Calculated properties

Compound; Case; Theory; Remark; Result
rock-salt phase of MgO; (111) epitaxial film at a biaxial misfit strain of +1%, R3̄m phase; GGA-PBEsol; not checked against measurements; "lowest Γ-point optical phonon frequency (16-atom cell, no LO-TO splitting) 262 cm-1; maximum zone-center optical frequency ω_max for the 16-atom cell excluding LO-TO splitting 550 cm-1"
perovskite BaTiO3; (001) film at 0% biaxial strain, space group R3m; GGA-PBEsol; not checked against measurements; "lowest Γ-point optical phonon frequency (20-atom cell, no LO-TO splitting) 100 cm-1; maximum zone-center optical frequency ω_max for the 20-atom cell excluding LO-TO splitting 768 cm-1"
perovskite BaTiO3 with 6 Sn for Ti in 8 formula units; one quasi-random cell, stress-free, space group P4mm; GGA-PBEsol; not checked against measurements; "lowest Γ-point optical phonon frequency (40-atom cell, no LO-TO splitting) 39 cm-1; maximum zone-center optical frequency ω_max for the 40-atom cell excluding LO-TO splitting 757 cm-1"
CaTiO₃ (perovskite, 8 f.u. cell, 2 Y in place of Ca, 2 Al in place of Ti); space group P1, single quasi-random configuration, relaxed stress-free cell; GGA-PBEsol; not checked against measurements; "lowest Γ-point optical phonon frequency (40-atom cell, no LO-TO splitting) 96 cm-1; maximum zone-center optical frequency ω_max for the 40-atom cell excluding LO-TO splitting 791 cm-1"
anatase TiO₂ supercell of 8 formula units with 1 Ti replaced by Er and 1 H added interstitially; most stable of the configurations tested, unstressed, P1 space group; GGA-PBEsol; not checked against measurements; "lowest Γ-point optical phonon frequency (25-atom cell, no LO-TO splitting) 47 cm-1; maximum zone-center optical frequency ω_max for the 25-atom cell excluding LO-TO splitting 3405 cm-1"
rutile TiO₂ supercell (8 formula units) with 3 Hf substituting for Ti; one quasi-random cell, stress-free, space group Imm2; GGA-PBEsol; not checked against measurements; "lowest Γ-point optical phonon frequency (24-atom cell, no LO-TO splitting) 38 cm-1; maximum zone-center optical frequency ω_max for the 24-atom cell excluding LO-TO splitting 809 cm-1"
oxygen-deficient Mg-doped rutile TiO₂ (1 Ti-site Mg and 1 O vacancy in 8 f.u.); most energetically favorable configuration examined, (101) film epitaxially constrained to the IrO₂ lattice, symmetry P1; GGA-PBEsol; "not checked against measurements; for one orientation of the dopants"; "lowest Γ-point optical phonon frequency (23-atom cell, no LO-TO splitting) 43 cm-1; maximum zone-center optical frequency ω_max for the 23-atom cell excluding LO-TO splitting 848 cm-1"
rutile TiO₂–SnO₂ with (110) superlattice ordering; period of 1 + 3 cation planes, relaxed to zero stress, Pm; GGA-PBEsol; not checked against measurements; "lowest Γ-point optical phonon frequency (48-atom cell, no LO-TO splitting) 54 cm-1; maximum zone-center optical frequency ω_max for the 48-atom cell excluding LO-TO splitting 775 cm-1"
rutile TiO₂ supercell (8 formula units) with 5 Hf substituting for Ti; one quasi-random cell, stress-free, space group Imm2; GGA-PBEsol; not checked against measurements; "lowest Γ-point optical phonon frequency (24-atom cell, no LO-TO splitting) 58 cm-1; maximum zone-center optical frequency ω_max for the 24-atom cell excluding LO-TO splitting 808 cm-1"
anatase TiO₂:Ca,F (1 Ca replacing Ti, 2 F replacing O, 16-formula-unit cell); lowest in energy of the arrangements tried, relaxed to σ_ij = 0, P4̄m2 space group; GGA-PBEsol; not checked against measurements; "lowest Γ-point optical phonon frequency (48-atom cell, no LO-TO splitting) 70 cm-1; maximum zone-center optical frequency ω_max for the 48-atom cell excluding LO-TO splitting 837 cm-1"
SrTiO₃ perovskite with 2 N on O sites and 1 oxygen vacancy per 4 f.u.; most stable of the configurations tested, unstressed, P1 space group; GGA-PBEsol; not checked against measurements; "lowest Γ-point optical phonon frequency (19-atom cell, no LO-TO splitting) 62 cm-1; maximum zone-center optical frequency ω_max for the 19-atom cell excluding LO-TO splitting 976 cm-1"
Ruddlesden-Popper Sr3Ti2O7; (001) film at -0.5% biaxial strain, space group I4/mmm; GGA-PBEsol; not checked against measurements; "lowest Γ-point optical phonon frequency (24-atom cell, no LO-TO splitting) 60 cm-1; maximum zone-center optical frequency ω_max for the 24-atom cell excluding LO-TO splitting 827 cm-1"